Calculated properties

compound, symmetry, functional, remark, average volume per atom [Å^3/atom]
Sr2Nb2S7, Cmc21, MACE-MPA-0 (machine-learned potential), doubtful: it relaxed to a cell whose proportions differ from the given one's by over 8%, 25.1